Relaxed structures from a DFT study of interstitial O near the interface of Al2O3 on Al0.25Ga0.75N(0001)

They can include metastable forms and reference structures, such as a clean host or a free molecule. Learned potentials proposed many of the starting structures, and made any amorphous part.

A periodic cell (Al71Ga56H4N75O80, charge -2), relaxed in r2SCAN:
286
Lattice="11.4785 0 0 -0.4415 11.47 0 -0.3357 -0.4538 23.5157" pbc="T T T"
N 3.476 0.885 0.01
N 8.716 2.41 0.127
N 10.964 4.777 0.139
N 0.804 10.088 0.077
N 0.357 1.682 0.223
N 2.566 4.008 0.154
N 4.697 6.304 0.184
N 6.914 8.573 0.201
N 6.55 0.162 0.32
N 1.727 7.076 0.298
N 10.043 7.85 0.328
N 3.948 9.334 0.269
N 9.116 10.928 0.345
Ga 7.293 3.771 0.432
Al 5.182 1.473 0.67
Ga 2.195 2.207 0.741
Ga 10.462 2.997 0.776
Ga 1.243 5.236 0.842
Ga 9.557 5.991 0.778
Ga 2.568 10.63 0.776
Ga 10.959 11.337 0.826
Al 8.288 0.739 0.898
Ga 4.493 4.479 0.872
Ga 6.531 6.633 0.856
Al 3.486 7.569 0.857
Ga 0.349 8.346 0.872
Ga 8.643 9.078 0.907
Al 5.675 9.829 0.88
N 6.51 4.515 1.921
N 5.198 1.463 2.635
N 2.155 2.171 2.718
N 10.546 2.931 2.732
N 9.52 5.97 2.736
N 3.348 7.598 2.744
N 2.549 10.697 2.735
N 8.273 0.657 2.781
N 4.122 4.551 2.812
N 1.147 5.317 2.789
N 6.447 6.957 2.8
N 0.356 8.302 2.812
N 8.714 9.079 2.825
N 5.641 9.964 2.764
N 10.953 11.359 2.771
Ga 5.677 3.328 3.238
Al 6.503 0.245 3.348
Al 3.478 0.971 3.333
Ga 7.679 5.432 3.26
Ga 0.411 1.673 3.378
Ga 2.45 3.991 3.394
Ga 10.871 4.738 3.396
Ga 4.711 6.309 3.364
Al 1.65 7.044 3.387
Ga 10.018 7.758 3.38
Ga 6.924 8.65 3.444
Ga 3.864 9.384 3.352
Ga 0.812 10.105 3.409
Ga 9.18 10.842 3.411
Ga 8.947 2.272 3.582
O 7.658 3.505 3.749
N 6.532 0.195 5.261
N 3.422 0.89 5.259
N 0.359 1.696 5.343
N 5.577 3.231 5.289
N 7.784 5.598 5.324
N 4.769 6.333 5.341
N 1.65 7.031 5.292
N 10.031 7.812 5.34
N 3.836 9.392 5.313
N 2.496 3.976 5.353
N 10.899 4.68 5.368
N 6.98 8.597 5.401
N 0.832 10.114 5.361
N 9.195 10.786 5.369
N 8.931 2.31 5.539
Ga 7.451 3.695 5.745
Ga 5.185 1.462 5.899
Ga 4.298 4.514 5.886
Ga 9.56 6.003 5.917
Al 6.516 6.818 5.909
Ga 3.416 7.586 5.924
Ga 0.333 8.316 5.939
Al 8.738 9.053 5.949
Ga 5.622 9.888 5.929
Al 2.556 10.635 5.929
Ga -0.082 -0.096 5.978
Ga 8.302 0.593 6.01
Ga 2.128 2.179 5.967
Al 10.578 2.925 6.037
Ga 1.189 5.256 5.97
N 7.454 3.682 7.835
N 4.266 4.498 7.849
N 6.526 6.812 7.814
N 2.57 10.605 7.839
N -0.052 -0.059 7.946
N 5.169 1.439 7.868
N 10.547 2.901 7.937
N 9.621 6 7.877
N 3.425 7.627 7.888
N 0.344 8.31 7.899
N 8.761 9.081 7.852
N 5.58 9.875 7.887
N 8.287 0.658 7.959
N 2.074 2.216 7.954
N 1.25 5.227 7.956
Al 8.756 2.44 8.435
Ga 5.653 3.242 8.406
Ga 7.831 5.495 8.433
Ga 4.756 6.297 8.412
Ga 6.961 8.611 8.444
Ga 6.496 0.185 8.528
Ga 3.413 0.918 8.521
Al 2.579 3.966 8.485
Ga 10.91 4.723 8.532
Ga 1.679 7.051 8.514
Ga 10.057 7.773 8.515
Al 3.856 9.376 8.481
Ga 0.815 10.086 8.543
Ga 9.208 10.86 8.533
Al 0.355 1.673 8.579
N 8.784 2.46 10.345
N 4.77 6.277 10.342
N 5.609 3.267 10.37
N 2.658 3.974 10.403
N 7.815 5.529 10.41
N 6.943 8.696 10.387
N 3.86 9.411 10.384
N 6.463 0.201 10.494
N 3.377 0.882 10.499
N 0.316 1.668 10.526
N 10.88 4.694 10.507
N 1.698 7.025 10.497
N 10.066 7.75 10.47
N 0.859 10.036 10.517
N 9.227 10.872 10.479
Ga 7.411 3.707 10.904
Ga 1.242 5.194 10.895
Ga 5.132 1.517 11.033
Al 10.461 2.921 11.046
Al 4.393 4.556 10.98
Ga 6.51 6.856 10.952
Ga 3.501 7.592 10.977
Ga 8.751 9.096 11.01
Al 5.602 9.903 11
Ga 8.289 0.686 11.064
Ga 2.098 2.224 11.077
Al 2.561 10.594 11.123
Ga -0.05 -0.194 11.202
Ga 9.536 5.998 11.175
Ga 0.343 8.248 11.152
H 8.33 0.707 12.601
O 1.182 4.98 12.728
O 6.605 7.329 12.727
O 5.35 9.897 12.743
O 7.341 3.36 12.75
O 4.746 4.755 12.75
O 3.882 7.474 12.784
O 9.072 8.949 12.835
O 4.74 2.02 12.862
O 10.414 2.962 12.878
O 2.6 10.776 12.923
O 1.882 2.417 13
O 9.005 6.095 13.016
O -0.237 10.711 13.003
O 0.241 7.865 13.06
Al 5.699 3.384 13.629
Al 8.162 7.632 13.56
Al 8.764 2.839 13.746
Al 0.522 3.555 13.67
Al 5.331 8.279 13.7
Al 3.999 6.024 13.801
Al 0.844 6.361 13.787
Al 4.18 10.726 13.841
Al 3.328 2.168 14.002
Al 10.579 9.176 13.957
Al 1.15 11.15 14.193
O 8.691 1.271 14.63
O -0.358 5.33 14.588
O 2.417 6.166 14.648
O 5.549 0.395 14.829
Al 9.34 5.688 14.802
O 6.973 8.551 14.758
O 4.157 3.536 14.858
O 5.112 6.762 14.92
O 4.254 9.295 14.87
O 3.101 0.691 15.01
O 9.616 7.592 14.986
O 0.444 0.8 15.051
O 6.69 2.905 15.091
O 9.027 3.939 15.052
O 0.761 9.645 15.126
O 9.479 10.186 15.122
Al 10.174 0.439 15.256
Al 7.048 1.082 15.447
O 0.884 3.348 15.4
O 7.527 5.839 15.53
Al 8.006 9.538 15.851
Al 6.517 7.224 16.019
Al 7.497 4.127 16.195
Al -0.097 4.735 16.326
Al 4.512 0.757 16.375
Al 2.371 6.352 16.415
O 7.267 11.003 16.42
Al 0.564 1.922 16.553
Al 4.36 3.856 16.609
Al 4.04 9.028 16.562
O 2.527 8.099 16.721
O 10.318 1.271 16.776
O 9.759 5.689 16.797
O 0.746 6.154 16.848
Al 1 9.104 16.775
Al 9.664 7.473 16.904
O 6.16 1.341 17.047
O 7.997 8.158 16.975
O 3.815 2.263 17.154
O 5.321 7.948 17.22
O 5.941 4.412 17.253
O 3.277 5.12 17.272
O 10.812 8.787 17.288
O 3.967 10.656 17.295
O -0.205 3.399 17.533
O 8.508 3.694 17.659
Al 7.17 0.293 17.947
Al 9.63 2.38 17.95
O 1.506 1.304 17.98
O 1.569 9.792 18.357
Al 9.102 5.249 18.531
O 8.507 1.103 18.647
O 9.743 7.134 18.839
Al 3.261 2.235 18.853
Al 5.064 7.59 18.947
Al 10.274 9.195 18.973
Al 1.527 -0.096 19.091
O 2.09 3.613 19.144
Al 5.891 4.566 19.101
O 5.903 10.718 19.102
Al 2.922 5.221 19.245
O 3.737 8.736 19.247
O 8.678 10.014 19.2
Al 4.088 10.566 19.226
O -0.63 10.912 19.162
Al 0.284 3.384 19.334
O 4.634 5.931 19.272
O 1.688 6.569 19.348
O 3.393 0.495 19.433
O 10.67 4.867 19.433
O 10.58 2.061 19.476
O 4.779 3.187 19.517
O 7.559 5.163 19.526
Al 1.946 8.368 19.536
Al 9.863 0.386 19.562
Al -0.178 6.575 19.694
Al 7.109 9.611 19.742
O 6.483 8.031 19.799
O 0.119 8.425 19.957
O 1.569 -0.361 21.009
O 6.76 2.033 21.111
O 0.56 3.564 21.209
O 3.056 5.023 21.156
O 3.968 10.53 21.193
O 9.311 0.523 21.284
O 3.292 2.179 21.307
O 5.813 4.71 21.305
Al 5.225 2.829 21.365
O 8.976 3.768 21.409
Al 7.632 5.107 21.444
O 2.049 8.585 21.353
O 10.809 6.278 21.453
O 8.048 6.925 21.515
O 7.229 9.695 21.507
Al 3.15 0.373 21.56
O 4.817 7.563 21.582
O 10.03 9.215 21.624
Al 0.472 9.515 21.647
Al 8.358 2.053 21.728
Al 2.243 3.561 21.805
Al 10.606 4.459 21.764
Al 6.622 8 21.792
Al 4.477 5.805 21.857
Al 3.671 8.92 21.927
Al 9.636 7.474 22.02
Al 8.747 10.402 22.047
H 0.016 1.205 22.717
H 6.272 -0.324 22.812
H 1.355 6.63 22.794
N 5.178 2.661 23.31
N 7.577 5.107 23.379

A periodic cell (Al71Ga56H4N75O80), relaxed in r2SCAN:
286
Lattice="11.4785 0 0 -0.4415 11.47 0 -0.3357 -0.4538 23.5157" pbc="T T T"
N 3.49 0.888 0.005
N 5.58 3.186 0.02
N 8.731 2.413 0.116
N 2.533 4.003 0.118
N 10.952 4.803 0.107
N 7.845 5.497 0.064
N 0.808 10.091 0.055
N 0.359 1.686 0.183
N 4.714 6.293 0.203
N 6.928 8.591 0.173
N 3.951 9.329 0.247
N 6.536 0.167 0.286
N 1.739 7.084 0.274
N 10.044 7.846 0.322
N 9.131 10.913 0.294
Al 5.173 1.466 0.707
Ga 2.182 2.182 0.718
Ga 10.479 3.011 0.734
Ga 7.352 3.718 0.678
Al 8.301 0.723 0.815
Ga 4.325 4.465 0.766
Ga 1.223 5.257 0.799
Ga 9.571 6.003 0.806
Ga 6.542 6.765 0.779
Al 3.489 7.576 0.845
Ga 0.357 8.354 0.847
Al 5.672 9.836 0.841
Ga 2.572 10.626 0.757
Ga 10.962 11.342 0.792
Ga 8.671 9.098 0.89
N 5.154 1.409 2.639
N 8.277 0.691 2.658
N 2.147 2.173 2.691
N 10.519 2.981 2.687
N 7.393 3.72 2.687
N 4.314 4.489 2.729
N 6.521 6.799 2.738
N 3.395 7.56 2.73
N 5.67 9.887 2.722
N 2.556 10.667 2.722
N 10.957 11.375 2.738
N 1.238 5.307 2.751
N 9.605 6.016 2.763
N 0.389 8.306 2.789
N 8.724 9.097 2.812
Al 6.492 0.199 3.273
Al 3.433 0.932 3.339
Ga 0.359 1.705 3.343
Ga 8.739 2.462 3.329
Ga 5.633 3.182 3.319
Ga 2.543 3.976 3.338
Ga 4.746 6.284 3.348
Ga 10.949 4.753 3.37
Ga 7.826 5.496 3.355
Al 1.678 7.046 3.369
Ga 10.062 7.81 3.378
Ga 6.949 8.586 3.395
Ga 3.876 9.368 3.354
Ga 0.808 10.115 3.387
Ga 9.159 10.91 3.362
O 7.141 0.627 4.907
N 5.854 -0.018 5.199
N 3.251 0.909 5.256
N 0.273 1.734 5.31
N 8.86 2.564 5.304
N 5.617 3.184 5.29
N 2.529 3.983 5.299
N 10.939 4.742 5.336
N 7.794 5.531 5.313
N 4.784 6.308 5.313
N 1.635 7.025 5.268
N 10.011 7.838 5.333
N 3.753 9.317 5.306
N 0.815 10.102 5.337
N 9.236 10.827 5.336
N 6.974 8.565 5.358
Ga 7.403 3.708 5.913
Ga 4.309 4.505 5.891
Ga 9.59 6.026 5.916
Al 6.522 6.794 5.907
Ga 3.383 7.54 5.922
Ga 0.325 8.316 5.934
Al 8.725 9.096 5.931
Al 2.519 10.616 5.926
Ga -0.043 -0.088 5.958
Ga 8.604 0.789 6.009
Ga 4.963 1.475 5.953
Ga 2.029 2.216 5.953
Al 10.536 3.02 5.953
Ga 1.218 5.265 5.953
Ga 5.53 9.727 5.963
N 4.26 4.496 7.836
N 6.526 6.804 7.799
N 8.743 9.101 7.831
N 2.556 10.604 7.833
N -0.061 -0.048 7.925
N 8.293 0.712 7.897
N 5.124 1.458 7.883
N 2.038 2.235 7.938
N 10.493 2.914 7.869
N 7.429 3.692 7.874
N 1.243 5.227 7.934
N 9.607 6.011 7.864
N 3.417 7.613 7.879
N 0.336 8.313 7.889
N 5.569 9.846 7.895
Ga 4.749 6.297 8.421
Ga 6.478 0.187 8.47
Ga 3.363 0.918 8.534
Al 8.745 2.466 8.488
Ga 5.618 3.243 8.453
Al 2.564 3.972 8.489
Ga 10.901 4.728 8.517
Ga 7.831 5.519 8.468
Ga 1.665 7.051 8.518
Ga 10.048 7.79 8.509
Ga 6.961 8.606 8.458
Al 3.833 9.367 8.49
Ga 0.799 10.09 8.545
Ga 9.201 10.871 8.524
Al 0.319 1.693 8.558
N 4.762 6.279 10.341
N 6.451 0.203 10.44
N 8.771 2.466 10.365
N 5.599 3.273 10.388
N 2.649 3.98 10.399
N 7.807 5.535 10.42
N 6.935 8.694 10.388
N 3.841 9.412 10.382
N 3.354 0.888 10.499
N 0.294 1.682 10.506
N 10.87 4.697 10.488
N 1.685 7.029 10.491
N 10.054 7.759 10.458
N 0.84 10.044 10.51
N 9.208 10.883 10.462
Ga 7.399 3.718 10.929
Ga 1.23 5.2 10.898
Ga 5.117 1.512 11.028
Al 4.378 4.563 10.996
Ga 6.498 6.861 10.969
Ga 3.487 7.595 10.985
Ga 8.741 9.104 11.015
Al 5.588 9.908 10.987
Ga 8.262 0.68 11.069
Ga 2.076 2.232 11.079
Al 10.453 2.932 11.06
Al 2.542 10.596 11.127
Ga -0.066 -0.182 11.199
Ga 9.534 6.009 11.181
Ga 0.331 8.256 11.153
H 8.265 0.668 12.602
O 1.168 4.992 12.727
O 6.599 7.336 12.735
O 5.338 9.908 12.73
O 7.339 3.37 12.76
O 4.743 4.766 12.754
O 3.874 7.478 12.786
O 9.068 8.957 12.833
O 4.735 2.023 12.852
O 10.407 2.978 12.882
O 2.588 10.781 12.919
O 1.87 2.426 12.996
O 9.005 6.104 13.013
O -0.247 10.727 12.998
O 0.233 7.875 13.054
Al 5.692 3.388 13.632
Al 8.158 7.641 13.566
Al 0.515 3.569 13.679
Al 5.324 8.291 13.701
Al 8.761 2.853 13.76
Al 3.991 6.031 13.81
Al 0.84 6.375 13.79
Al 4.171 10.735 13.836
Al 3.32 2.17 13.992
Al 10.575 9.188 13.959
Al 1.144 11.157 14.193
O 8.693 1.277 14.62
O -0.359 5.347 14.6
O 2.408 6.171 14.659
O 5.55 0.402 14.819
O 4.149 3.543 14.844
Al 9.339 5.701 14.804
O 6.968 8.561 14.759
O 5.105 6.772 14.924
O 4.248 9.305 14.869
O 3.101 0.694 15.001
O 9.608 7.6 14.99
O 0.443 0.805 15.061
O 6.693 2.912 15.089
O 9.034 3.95 15.065
O 0.753 9.65 15.123
O 9.478 10.193 15.125
Al 10.171 0.447 15.26
Al 7.049 1.086 15.44
O 0.872 3.357 15.408
O 7.528 5.851 15.523
Al 8.004 9.546 15.851
Al 6.513 7.233 16.015
Al 7.501 4.139 16.187
Al -0.109 4.744 16.336
Al 4.515 0.76 16.359
Al 2.358 6.356 16.428
O 7.268 11.014 16.416
Al 0.559 1.93 16.556
Al 4.352 3.869 16.588
Al 4.035 9.034 16.56
O 2.52 8.105 16.736
O 10.312 1.284 16.782
O 9.751 5.695 16.819
Al 0.995 9.118 16.776
O 0.739 6.152 16.879
Al 9.654 7.477 16.911
O 6.152 1.347 17.041
O 7.991 8.169 16.984
O 3.817 2.273 17.131
O 5.933 4.428 17.228
O 5.316 7.951 17.222
O 3.27 5.118 17.29
O 10.811 8.784 17.298
O 3.957 10.666 17.298
O -0.205 3.412 17.55
O 8.49 3.707 17.671
Al 7.162 0.298 17.939
O 1.514 1.325 17.992
Al 9.613 2.391 17.952
O 1.578 9.814 18.359
Al 9.081 5.253 18.559
O 8.488 1.115 18.651
Al 3.271 2.24 18.814
O 9.73 7.125 18.864
Al 5.07 7.582 18.943
Al 10.279 9.206 18.977
Al 1.524 -0.082 19.099
Al 5.892 4.551 19.052
O 5.903 10.708 19.09
O 2.105 3.595 19.206
Al 2.929 5.221 19.244
O 8.682 10.023 19.197
Al 4.086 10.574 19.216
O -0.63 10.922 19.177
Al 0.28 3.367 19.335
O 4.649 5.921 19.3
O 3.748 8.734 19.259
O 1.695 6.563 19.353
O 3.402 0.53 19.468
O 10.56 2.065 19.48
O 4.786 3.198 19.524
O 10.649 4.849 19.489
Al 1.953 8.368 19.519
Al 9.85 0.393 19.553
O 7.528 5.133 19.568
Al -0.173 6.578 19.687
Al 7.11 9.599 19.711
O 6.502 8.004 19.797
O 0.132 8.429 19.94
O 1.583 -0.345 21.014
O 6.713 2.001 21.195
O 0.546 3.528 21.216
O 3.043 5.04 21.173
O 3.984 10.531 21.187
O 9.291 0.525 21.276
O 2.052 8.585 21.34
O 3.401 2.206 21.42
Al 5.225 2.856 21.413
O 5.793 4.683 21.413
Al 3.18 0.378 21.545
O 8.935 3.776 21.454
Al 7.59 5.049 21.507
O 10.827 6.292 21.453
O 7.236 9.671 21.482
O 8.024 6.841 21.597
O 4.824 7.558 21.589
O 10.027 9.187 21.596
Al 0.479 9.514 21.622
Al 8.335 2.045 21.741
Al 10.593 4.471 21.708
Al 6.628 7.988 21.746
Al 2.237 3.557 21.753
Al 4.467 5.813 21.852
Al 3.672 8.921 21.9
Al 9.633 7.456 22.01
Al 8.755 10.386 21.997
H 0.02 1.209 22.677
H 6.206 -0.311 22.776
H 1.368 6.653 22.769

A periodic cell (Al71Ga56H4N75O80), relaxed in r2SCAN:
286
Lattice="11.4785 0 0 -0.4415 11.47 0 -0.3357 -0.4538 23.5157" pbc="T T T"
N 3.463 0.884 0.012
N 5.545 3.175 0.013
N 7.829 5.497 0.049
N 8.696 2.388 0.143
N 2.504 3.995 0.118
N 10.928 4.783 0.121
N 0.781 10.085 0.059
N 0.33 1.682 0.206
N 4.694 6.287 0.191
N 6.905 8.588 0.174
N 3.924 9.321 0.245
N 6.496 0.15 0.273
N 1.713 7.074 0.274
N 10.025 7.831 0.326
N 9.105 10.902 0.302
Ga 7.312 3.725 0.65
Al 5.15 1.454 0.71
Ga 2.157 2.178 0.726
Al 8.248 0.681 0.819
Ga 10.446 3 0.762
Ga 4.296 4.464 0.756
Ga 1.198 5.249 0.81
Ga 9.553 5.989 0.818
Ga 6.521 6.759 0.771
Al 3.466 7.567 0.835
Al 5.641 9.825 0.844
Ga 2.544 10.618 0.754
Ga 10.936 11.335 0.804
Ga 0.336 8.348 0.852
Ga 8.65 9.081 0.892
N 7.336 3.744 2.633
N 8.19 0.605 2.678
N 5.146 1.389 2.656
N 2.122 2.172 2.705
N 10.451 2.955 2.733
N 4.279 4.497 2.712
N 6.501 6.795 2.725
N 3.376 7.556 2.721
N 5.628 9.872 2.728
N 2.527 10.667 2.717
N 1.212 5.304 2.758
N 9.594 5.997 2.776
N 0.373 8.306 2.794
N 8.707 9.076 2.81
N 10.923 11.373 2.752
Ga 8.619 2.418 3.205
Al 6.465 0.158 3.316
Al 3.419 0.931 3.327
Ga 5.593 3.198 3.306
Ga 2.521 3.983 3.345
Ga 4.731 6.285 3.344
Ga 3.843 9.358 3.338
Ga 0.33 1.702 3.362
Ga 10.93 4.735 3.42
Ga 7.807 5.494 3.353
Al 1.667 7.048 3.37
Ga 10.051 7.795 3.386
Ga 6.931 8.574 3.395
Ga 0.784 10.116 3.397
Ga 9.136 10.881 3.375
N 8.244 2.25 5.091
N 6.466 0.132 5.219
N 3.404 0.889 5.247
N 0.351 1.727 5.329
N 5.529 3.235 5.26
N 2.527 3.993 5.304
N 7.775 5.57 5.304
N 4.782 6.332 5.308
N 1.695 7.096 5.267
N 10.029 7.829 5.337
N 3.824 9.396 5.291
N 0.812 10.139 5.346
N 9.176 10.822 5.337
N 11.073 4.832 5.373
N 6.98 8.573 5.351
O 9.244 3.261 5.454
Ga 8.223 0.555 5.942
Ga 5.173 1.429 5.887
Ga 7.273 3.782 5.909
Ga 4.28 4.535 5.895
Ga 9.605 6 5.918
Al 6.517 6.826 5.904
Ga 3.439 7.611 5.919
Ga 0.338 8.336 5.936
Al 8.735 9.071 5.926
Ga 5.605 9.851 5.912
Al 2.542 10.634 5.924
Ga 11.383 -0.07 5.971
Ga 2.149 2.191 5.95
Ga 1.306 5.349 5.977
Al 10.829 3.101 6.077
N 5.179 1.448 7.845
N 7.445 3.696 7.847
N 4.283 4.507 7.841
N 6.542 6.815 7.797
N 8.763 9.102 7.825
N 2.577 10.612 7.828
N -0.042 -0.042 7.931
N 8.312 0.71 7.88
N 2.09 2.234 7.934
N 10.587 2.923 7.931
N 9.628 6.009 7.868
N 3.449 7.638 7.876
N 0.356 8.32 7.89
N 5.596 9.883 7.865
N 1.289 5.251 7.956
Al 8.788 2.466 8.433
Ga 5.638 3.237 8.441
Ga 4.77 6.309 8.42
Ga 6.972 8.623 8.442
Ga 6.518 0.201 8.505
Ga 3.42 0.922 8.516
Al 2.594 3.979 8.499
Ga 10.94 4.759 8.546
Ga 7.849 5.523 8.459
Ga 1.7 7.076 8.527
Ga 10.065 7.795 8.506
Al 3.87 9.389 8.479
Ga 0.82 10.097 8.541
Ga 9.214 10.884 8.508
Al 0.378 1.679 8.587
N 8.799 2.478 10.327
N 4.78 6.286 10.339
N 5.619 3.274 10.377
N 2.671 3.983 10.407
N 7.825 5.538 10.412
N 6.952 8.702 10.377
N 3.871 9.423 10.376
N 6.48 0.212 10.468
N 3.387 0.893 10.488
N 0.329 1.679 10.522
N 10.897 4.713 10.505
N 1.71 7.042 10.499
N 10.073 7.764 10.457
N 0.864 10.049 10.508
N 9.23 10.887 10.453
Ga 7.424 3.716 10.913
Ga 1.26 5.211 10.908
Ga 5.141 1.519 11.036
Al 10.476 2.936 11.046
Al 4.402 4.568 10.991
Ga 6.518 6.867 10.959
Ga 3.512 7.607 10.984
Ga 8.759 9.111 11.005
Al 5.613 9.913 10.995
Ga 8.301 0.699 11.056
Ga 2.108 2.232 11.086
Al 2.567 10.603 11.119
Ga -0.046 -0.183 11.198
Ga 9.55 6.016 11.181
Ga 0.349 8.263 11.155
H 8.345 0.725 12.59
O 7.35 3.364 12.748
O 1.188 4.993 12.735
O 6.61 7.34 12.727
O 5.354 9.904 12.735
O 4.759 4.77 12.751
O 3.883 7.478 12.786
O 9.076 8.96 12.828
O 4.744 2.031 12.853
O 10.418 2.977 12.873
O 2.602 10.787 12.915
O 1.882 2.426 13
O 9.009 6.106 13.01
O -0.236 10.723 12.997
O 0.24 7.875 13.056
Al 5.703 3.394 13.626
Al 8.166 7.645 13.561
Al 8.772 2.844 13.747
Al 0.523 3.567 13.676
Al 5.334 8.285 13.701
Al 3.996 6.028 13.809
Al 0.845 6.375 13.794
Al 4.18 10.727 13.833
Al 3.329 2.173 13.996
Al 10.582 9.19 13.956
Al 1.149 11.161 14.195
O 8.69 1.275 14.626
O -0.359 5.345 14.595
O 2.414 6.175 14.663
O 5.545 0.4 14.818
O 4.149 3.553 14.843
Al 9.338 5.696 14.797
O 6.972 8.557 14.758
O 5.112 6.768 14.921
O 4.251 9.3 14.868
O 3.096 0.698 15.005
O 9.606 7.596 14.988
O 0.439 0.805 15.059
O 6.688 2.911 15.087
O 9.032 3.944 15.054
O 0.756 9.653 15.127
O 9.478 10.189 15.123
Al 10.169 0.443 15.261
Al 7.045 1.086 15.44
O 0.87 3.355 15.408
O 7.528 5.846 15.524
Al 8.004 9.543 15.85
Al 6.515 7.229 16.016
Al 7.499 4.135 16.183
Al -0.113 4.739 16.333
Al 4.508 0.756 16.358
Al 2.356 6.354 16.43
O 7.263 11.009 16.415
Al 0.554 1.928 16.555
Al 4.349 3.868 16.588
Al 4.031 9.029 16.558
O 2.516 8.103 16.739
O 10.31 1.275 16.785
O 9.748 5.688 16.816
Al 0.991 9.116 16.777
O 0.736 6.148 16.874
Al 9.651 7.47 16.907
O 6.146 1.342 17.04
O 7.989 8.165 16.983
O 3.81 2.272 17.129
O 5.929 4.425 17.231
O 5.31 7.945 17.223
O 3.264 5.115 17.295
O 10.806 8.779 17.298
O 3.948 10.661 17.296
O -0.212 3.407 17.549
O 8.485 3.7 17.666
Al 7.153 0.291 17.938
O 1.509 1.319 17.991
Al 9.606 2.383 17.95
O 1.566 9.807 18.364
Al 9.072 5.247 18.554
O 8.478 1.109 18.653
Al 3.251 2.231 18.807
O 9.719 7.119 18.861
Al 5.057 7.577 18.943
Al 10.266 9.2 18.974
Al 1.511 -0.087 19.1
Al 5.881 4.543 19.056
O 5.89 10.704 19.09
O 2.089 3.589 19.205
Al 2.915 5.215 19.244
O 8.67 10.017 19.202
Al 4.072 10.569 19.215
O -0.642 10.916 19.177
Al 0.265 3.365 19.336
O 4.637 5.915 19.308
O 3.735 8.728 19.262
O 1.679 6.557 19.356
O 3.388 0.523 19.468
O 10.551 2.058 19.48
O 4.772 3.188 19.524
O 10.633 4.843 19.487
Al 1.937 8.361 19.522
Al 9.839 0.388 19.558
O 7.52 5.123 19.569
Al -0.189 6.569 19.692
Al 7.096 9.594 19.712
O 6.489 8 19.797
O 0.113 8.422 19.945
O 1.565 -0.351 21.017
O 6.694 1.988 21.208
O 0.526 3.522 21.218
O 3.026 5.03 21.171
O 3.967 10.527 21.19
O 9.28 0.519 21.284
O 2.034 8.58 21.342
O 3.377 2.198 21.418
Al 5.203 2.845 21.408
O 5.779 4.673 21.407
Al 3.16 0.373 21.547
O 8.917 3.758 21.465
Al 7.576 5.044 21.504
O 10.807 6.276 21.458
O 7.218 9.669 21.483
O 8.007 6.839 21.594
O 4.807 7.554 21.587
O 10.009 9.178 21.604
Al 0.459 9.508 21.623
Al 10.574 4.454 21.721
Al 6.611 7.985 21.746
Al 8.315 2.029 21.758
Al 2.217 3.549 21.753
Al 4.452 5.807 21.839
Al 3.654 8.916 21.898
Al 9.615 7.446 22.014
Al 8.738 10.378 22.003
H -0.016 1.213 22.7
H 6.159 -0.328 22.762
H 1.337 6.64 22.769
